DFT results

According to GFN1-xTB (tight binding), Ga6P2As3Sb (space group P-4m2, No. 115) (remark: without LO-TO splitting) has a highest optical phonon frequency at Γ of 319 cm^-1. At the r2SCAN level, Ga5As3Se3 (space group Pmm2, No. 25) (in the Ga5P3Se3 lattice) shows a mean nearest-neighbour distance of 2.375 Å and a mean As-site bond distance (CN = 4) of 2.398 Å. At the PBEsol level, RbGeH2 (space group C2, No. 5) shows a hole conductivity effective mass (directional harmonic mean) of 1.786 mₑ. According to r2SCAN, Ba2ZrNbO6 (space group Fm-3m, No. 225) has an atomic volume of 14 Å3/atom. At the WC level, CsRb2BiF6 (space group R3, No. 146) (remark: doubtful: it includes the strain energy of another functional's geometry) shows a heat of formation of -2.6 eV/atom. According to PBEsol, CuScTe2 (space group I-42d) has an elastic constant C13 of 48.41 GPa, an elastic constant C33 of 56.20 GPa, an elastic constant C44 of 8.92 GPa, a ν_VRH of 0.441, a speed of sound (longitudinal, polycrystalline) of 3.439 km/s and a polycrystalline shear wave velocity of 1.119 km/s. At the AFQMC level, GaAl2P2As (space group Imm2, No. 44) shows a cohesive energy of the solid of 3.991 eV/atom. At the r2SCAN level, Sc2AgGa3 (space group Pmm2) shows a theoretical energy band gap of 0.0 eV. According to HSEsol, Tl2CdF4 (space group I4/mmm, No. 139) has a theoretical energy band gap of 4.6 eV. At the r2SCAN+D3(BJ) level, InPCl6 (space group P312, No. 149) shows an electron effective mass m* of 1.27 mₑ. At the HLE16 level, MgB2GeO6 (space group R-3, No. 148) shows a ⟨ε∞⟩ of 2.934, a static refractive index n(0) averaged over directions of 1.713 and a birefringence (ne − no) of -0.148. According to vdW-DF, LaAuO (space group P4/nmm, No. 129) has a softest optical mode frequency at q = 0 (negative if unstable) of 46.47 cm^-1. According to MACE-MPA-0 (machine-learned potential), LaTi2NiPd (space group I4mm, No. 107) has a bulk modulus B0 of 90 GPa. At the PBEsol level, Mg3Er (space group Fm-3m, No. 225) shows a density of 4.107 g/cm³, a mean nearest-neighbour distance of 3.159 Å, a length of lattice vector a of 7.296 Å and a mean Er-site bond distance (CN = 8) of 3.159 Å. At the PET-OMAD-S (machine-learned potential) level, ordered InP0.875As0.125 (space group R3m, No. 160) shows a VRH shear modulus G of 30.66 GPa, a Hill-averaged Young's modulus of 79.17 GPa, an elastic constant C11 of 111.1 GPa, an elastic constant C12 of 42.45 GPa, an elastic constant C13 of 35.68 GPa and an elastic constant C33 of 118.6 GPa. According to rev-vdW-DF2, La2PtAl (space group Amm2, No. 38) (remark: doubtful: it relaxed to a cell whose proportions differ from the given one's by over 8%) has an electronic DOS in a window of about ±0.2 eV centered on the Fermi energy of 1.017 states/eV per atom and a mean Fermi velocity ⟨vF⟩ of 2.800 10⁵ m/s.